First-principles data

r2SCAN+U predicts that monoclinic Co3AsO8 [C2/m] has an energy above the convex hull of 139 meV per atom and a crystallographic density Dx of 5.10 g/cm³.
r²SCAN predicts that rhombohedral Ca2GdBiO6 [R3] has a mean Bader charge on calcium atoms of 1.60 e, a mean Bader charge on gadolinium atoms of 2.14 e, a mean Bader charge on bismuth atoms of 2.57 e and a mean Bader charge on oxygen atoms of -1.32 e.
r2SCAN+rVV10 gives Ca2Sn2Bi [P4/mbm] a reflectance at 450 nm of 53 %, a reflectance at 550 nm of 58 %, a reflectance at 633 nm of 56 % and a reflectance at 650 nm of 56 %.
r²SCAN gives orthorhombic Y2RuIrGe2 [Pmc21] a density of states at the Fermi energy of 0.44 per eV per atom.